Calculated properties

With PBEsol on HSE06 geometries, we obtain for P on Si's site next to Y on Zr's site in ZrSiO4 (space group I41/amd) (charge +1, spin 1/2, about Cs symmetry) a sum of O atomic spin populations of 1.05 electrons, a sum of P atomic spin populations of 0.00 electrons, a sum of Si atomic spin populations of -0.02 electrons, a sum of Y atomic spin populations of 0.00 electrons and a sum of Zr atomic spin populations of -0.03 electrons.